First-principles data

Compound	Symmetry	System	Method	Remark	Result
Rh2Al3	#139	-	OFR2	doubtful: it includes the strain energy of another functional's geometry	energy of formation -0.86 eV/atom
Cu2SiSe3	#8	Imm2 atomic arrangement	rSCAN	-	calculated band gap 0.00 eV